Calculated properties

| formula | space group | system | functional | remark | result |
|---|---|---|---|---|---|
| Ti2Fe2RhPdAl2 | P-4m2, no. 115 | - | DFT-r2SCAN | - | calculated electronic band gap 0.00 eV |
| SrPtSn2Ge | I4mm | - | PET-OMat-S (machine-learned potential) | - | min. optical phonon freq. at Γ (imag. as negative) 60.30 cm^-1 |
| WRuCoSi3 | Pmm2, no. 25 | - | DFT-r2SCAN | - | volumetric mass density 8.116 g cm⁻³; nearest-neighbor distance averaged over all atoms 2.384 Å; length of lattice vector a 3.874 Å; b lattice parameter 3.948 Å; unit cell dimension c 5.727 Å; mean W-site bond distance (CN = 10) 2.646 Å |
| Cu2CdSiTe4 | Ama2, no. 40 | - | DFT (LDA) | doubtful: it includes the strain energy of another functional's geometry | energy relative to the I-42m ordering 30.89 meV per atom |
| Pb2ErNbO6 | Fm-3m, no. 225 | - | MVS | - | DOS near EF (about ±0.2 eV) 0.808 states/eV per atom; DOS spin polarization near EF -98.99 %; maximum spin magnetic moment on a single atom 3.706 μB |
| Ni6In2BiSb | P-6m2 | - | DFT (LDA) | - | DOS near EF (about ±0.2 eV) 0.613 states/eV per atom |
| Co3Ni | P63/mmc, no. 194 | -1.6% uniaxial strain along [1-100] | DFT-PBEsol | - | mean lateral strain ε_lat 0.458 % |
| CuNb13O33 | C2/m, no. 12 | - | CAM-B3LYP | doubtful: the k-mesh, or the interpolation on it, may be too coarse | calculated Eg (direct) 6.245 eV |
| FeMn3Ni3 | R3m | - | MEAM (force field) | - | volume 11.7 Å³ per atom |
| ScIr2Cd | Fm-3m, no. 225 | - | DFT-PBEsol | - | bulk modulus K 189 GPa |
| HfZrCoSi2 | I-4m2, no. 119 | - | DFT (LDA) | - | mL (most magnetic element) 0.024 μB; polycrystalline Poisson's ratio ν (Hill average) 0.401; isotropic aggregate VP 5.009 km/s; polycrystalline transverse sound velocity 2.040 km/s; Debye temperature from elastic wave velocities 274.1 K |
| FeCoNi14 | Amm2, no. 38 | - | DFT-HSE06 | - | DOS near EF (about ±0.4 eV) 0.256 states/eV per atom; DOS spin polarization near EF -4.16 %; maximum spin magnetic moment on a single atom 3.340 μB |
| Ga2PN | Pmc21, no. 26 | - | DD-r2SCANH | - | calculated Eg (direct) 1.236 eV |
| MgSiS3 | C2/c, no. 15 | - | DFT-r2SCAN | - | avg. 1NN shell distance (S site) 2.136 Å |
| Ag4Cd2SiGeS8 | Pm | +2% biaxial strain in the (001) plane | DFT-r2SCAN | - | orientationally averaged effective hole mass (harmonic average) 0.729 m0; E_strain 4.035 meV per atom; average in-plane stress (tensile positive) 1.488 GPa |
| C4H8N2Se4 | C2/m | - | rVV10 | - | E_form 0.07 eV atom⁻¹ |